First-principles data

compound & space group & functional & remark & highest zone-center phonon frequency [cm⁻¹] \\
\hline
tetragonal Al2GaSb2As & #119 & PET-MAD-S 1.6 (machine-learned potential) & without LO-TO splitting & 350 \\
trigonal NbHfCN & #156 & SevenNet-l3i5 (machine-learned potential) & without LO-TO splitting & 798 \\